DFT results

Formula	Method	Remark	Result
film of LaSi on Ga$_2$AsP(110)	r²SCAN with HSE06 band edges	this method failed a lab check: a barrier's change between two contacts on one III–V crystal; this method failed a lab check: a barrier's change between two nitrides or other such compounds on Si or Ge	electron barrier 0.970 eV; hole barrier 0.838 eV
Cmcm BaPd(010) on P-6m2 WC(10-10)	r²SCAN+rVV10	-	work of separation 1.66 J/m²; shortest distance across 2.67 Å; contact potential -3.29 eV